Calculated properties

Task: estimate the transition-state theory on HSE06-D3(BJ)//r2SCAN+rVV10 result for the reaction Ru(tmm)(CO)3 → Ru(tmm)(CO)2* + CO (Ru(tmm)(CO)3 = tricarbonyl(trimethylenemethane)ruthenium) at a full inhibitor layer of butanoic acid (bound by nPrCOOH + OH* → C4H7O2* + H2O; 0.7 per nm²) on methyl-terminated amorphous SiO2 with residual OH (2.8 Si-CH3 and 1.4 OH per nm²), a model of SiOCH (1.45 nm² surface unit cell, gas-phase pressure of 10 Pa) (remark: not checked against measurements; an unconfirmed saddle; one patch of a glass that a learned potential made; the slab may have a lower form; with estimated vibrations).
Answer: log₁₀ of the net reaction rate per surface site (s⁻¹) at 150 °C, side reactions ignored -15.0, log₁₀ of the net reaction rate per surface site (s⁻¹) at 250 °C, side reactions ignored -12.2 and log₁₀ of the net reaction rate per surface site (s⁻¹) at 350 °C, side reactions ignored -10.3